Computed values

Calculations on Ca$_{3}$Ir$_{2}$Ge$_{3}$ [Cmcm, no. 63] with r²SCAN yield a formation enthalpy of -0.7 eV/atom.
With r²SCAN+rVV10, we obtain for ZnTlSb [Pnma, no. 62] an electron effective mass of 0.18 m_e.